First-principles data

[r²SCAN] cubic TiW7 (100) (Im-3m, #229), outermost layer 4 W, subsurface TiW3: work function Φ = 4.2 eV
[r²SCAN] orthorhombic AlPtTm (100) (Pnma, #62), outermost layer Tm, subsurface Al: direction-averaged surface stress (tensile positive) = 1.5 N/m